At the PBE0-D3(BJ)//ωB97X-D3(BJ) level, the gas-phase dissociative electron attachment e⁻ + Si(OH)(OEt) → Si(OH)⁻ + OEt (remark: not checked against measurements; a structure keeps a stray imaginary mode) shows a thermochemical threshold energy at 0 K of 4.03 eV. At the CCSD(T)//ωB97X-D3(BJ) level, the gas-phase electron-impact dissociative ionization HfF2(OH)2 + e⁻ → OH⁺ + HfF2(OH) + 2e⁻ (remark: not checked against measurements) shows a thermochemical threshold energy at 0 K of 18.69 eV.